DFT (PBEsol) gives Cd3F2BrCl3 [No. 42] (remark: doubtful: the cell and its end members may not have kept one structure) an excess enthalpy over a mechanical mixture of I4/mmm Cd3F2Br4 and I4/mmm Cd3F2Cl4 of 0.370 meV/atom.